Formula & Space group & Case & Theory & Remark & Ionization potential [eV] & measured \\
\hline
CuAu-I ordered InGaAs₂ (112) surface & - & - & r²SCAN+rVV10 & - & 5.13 & - \\
distrontium stannate (001) surface & P4₂/ncm, no. 138 & - & DFT-r2SCAN & - & 4.41 & - \\
Gd2B4O9 & P-1 & (10-1) surface & DFT-r2SCAN & - & 7.23 & - \\
K3SbSeS3 & Cmc21 & (010) surface & DFT-r2SCAN & - & 4.48 & - \\
Ba₂CuF₆ (311) surface & Cmce, no. 64 & - & r²SCAN+U+rVV10 & - & 6.90 & - \\
TlHoTe₄ (001) surface & P4/nbm, no. 125 & - & r²SCAN+rVV10 & 4f levels left out & 3.42 & - \\
BaIBr & Pnma & (011) surface & r²SCAN+rVV10 & - & 6.62 & - \\
CaPdO₂ (101̄) surface & C2/m, no. 12 & - & DFT-r2SCAN & - & 4.81 & - \\
YCu₁₈Sc₁₇O₃₆ (101̄0) surface & P3̄m1, no. 164 & - & DFT-r2SCAN & - & 4.90 & - \\
Tl2Ti4O9 & C2/m & (100) surface & r²SCAN+rVV10 & - & 5.76 & - \\
Hg2WO4 & C2/c & (010) surface & DFT-r2SCAN & - & 7.09 & - \\
InAlSb₂ (112) surface & P4̄m2, no. 115 & - & r²SCAN+rVV10 & - & 4.96 & - \\
Ca₂WO₅ (211̄) surface & P2₁/c, no. 14 & - & DFT-r2SCAN & - & 6.38 & - \\
ZnBeSe₂ (102) surface & I4̄2d, no. 122 & - & r²SCAN+rVV10 & - & 6.12 & - \\
Rb₂Hg₃Se₄ (010) surface & Ibam, no. 72 & - & r²SCAN+rVV10 & - & 5.07 & - \\
K₆MgO₄ (101̄0) surface & P6₃mc, no. 186 & - & r²SCAN+rVV10 & - & 1.78 & - \\
Li₂Ba₂HfS₅ (101̄) surface & C2/m, no. 12 & - & DFT-r2SCAN & - & 4.87 & - \\
Cd₂CoBr₆ (0001) surface & P3̄1m, no. 162 & - & r²SCAN+rVV10 & - & 6.92 & - \\
Cs3IrF7 & P4/mbm & (100) surface & DFT-r2SCAN & - & 5.02 & - \\
KLuZnSe₃ (010) surface & Cmcm, no. 63 & - & DFT-r2SCAN & - & 3.25 & - \\
SrSi₂B₂O₈ (101) surface & P1̄, no. 2 & - & r²SCAN+rVV10 & - & 7.65 & - \\
Mg2Ga2Te2S3 & P-3m1 & (0001) surface & r²SCAN+rVV10 & - & 5.28 & - \\
Cu2CdGeSe2S2 & C2 & (100) surface & DFT-r2SCAN & - & 5.03 & - \\
Li₄Mn₂Si₃O₁₀ (001) surface & C2/c, no. 15 & - & r²SCAN+U & - & 5.61 & - \\
příbramite (CuSbSe2) & Pnma & (001) surface & r²SCAN+rVV10 & - & 5.40 & CuSbSe2 (Pnma): ionisation energy = 4.88 eV (hydrazine solution-processed film) \\
Ca4GeSiO8 & F-43m & (310) surface & DFT-r2SCAN & - & 4.52 & - \\
LaNbO₃(TeO₃) & P1̄, no. 2 & (110) facet & DFT-r2SCAN & - & 6.52 & - \\
Zn₂WO₄ (010) surface & C2/c, no. 15 & - & DFT-r2SCAN & - & 6.07 & - \\
ZnZrN₂ (001) surface & I4₁/amd, no. 141 & - & DFT-r2SCAN & - & 3.49 & - \\
BaPdP₂O₇ (001) surface & P1̄, no. 2 & - & DFT-r2SCAN & - & 7.19 & - \\
MgZnSeS & P3m1 & (11-20) surface & DFT-r2SCAN & - & 6.18 & - \\
NiAsO₃ (0001) surface & P3̄1m, no. 162 & - & r²SCAN+U & - & 5.86 & - \\